First-principles data

Calculations on CuInAl3GaO8 in R3m with HSE (remark: doubtful: it includes the strain energy of another functional's geometry) yield an energy of mixing from CuInAl4O8 and CuInGa4O8 in the F-43m structure of 3.298 meV/atom.